Simulation summary

Compound, Case, Theory, Remark, O K-edge NEXAFS peak position (5th of 5) [eV]
a-InGaZnO (In:Ga:Zn = 1:4:1), "O atom (neighbours Ga at 1.80 Å (which has 4 O), Zn at 1.91 Å (4 O), In at 2.39 Å (5 O)), defect-free, quenched sample 8, 1 eV broadening, energy scale calibrated to ZnO's measured peak", r2SCAN with a full core hole, such values missed their lab check; a learned potential made the glass, 545.5